DFT results

r2SCAN+rVV10 gives the etch step (*Si)3Si• + SF6(g) → (*Si)3SiF + SF5(g) (the dangling bond taking F from SF6) on Si(111), with one H on each top Si atom (1.15 nm² cell) an equilibrium length of the product's new Si-F bond of 1.62 Å.

r²SCAN predicts that Sc-doped monoclinic Hf0.5Zr0.5O2 (P21/c) with 6.25% of cation sites doped, charge-compensating O vacancies on 1.56% of O sites and uncompensated O vacancies on a further 1.56% (no applied stress, one SQS realization with cell contents Hf15Zr15Sc2O62) (remark: not checked against measurements) has a ⟨ε^S⟩, static relative permittivity of 18.6, a ⟨ε∞⟩ of 4.82, a lowest principal clamped static permittivity ε^S of 15.8, an intermediate principal low-frequency dielectric constant at constant strain, ionic plus electronic of 19.3 and a maximum principal value of the clamped static dielectric tensor (constant strain) of 20.8.

r2SCAN-D4/SMD//B3LYP-D4 gives the reaction HF + In(OH)2(AsH2)(H2O) → AsH3 + InF(OH)2(H2O) in aqueous solution (1 M undissociated species in pure water, implicit solvent only) (remark: checked against only a few measurements; the continuum hydrates HF too weakly) a Gibbs free energy of reaction at 25 °C of -1.9 kJ mol⁻¹.

HSE06 on r2SCAN geometries predicts that an H atom (of a hydroxyl; nearest O at 1.021 and 1.52 Å; its O has Zn at 2.00 Å (which has 3 O), Zn at 2.01 Å (4 O), Zn at 2.02 Å (4 O)) at interstitial H (charge -1; as a hydroxyl; nearest metals Zn at 2.4 Å, Zn at 2.5 Å, Zn at 2.5 Å, Zn at 2.6 Å and Zn at 2.7 Å) in amorphous In-Zn oxide (In:Zn = 1:5) (remark: such values missed their lab check, which had only other elements; a learned potential made the glass; metals trap two of the electrons, and in HSE06 such forms are almost never as stable as charge +1; includes a lasting rearrangement of the glass) has a ²H C_Q of 0.145 MHz and an electric field gradient asymmetry parameter of 0.10.